Calculated properties

CdMg2Te4Zn in #121, +1% biaxial strain in the (001) plane by PBEsol+D3(BJ) -> theoretical energy band gap 1.56 eV
Cd5HgO6 in #12 by DFT-PBEsol -> ΔH_f -0.94 eV per atom
C10H12N2O8S2 in P-1, +1% biaxial strain in the (001) plane by DFT (LDA) -> theoretical min. direct gap 3.129 eV
CSe in Pnma by HSE06+D3 (remark: doubtful) -> electron effective mass m* 1.45 m₀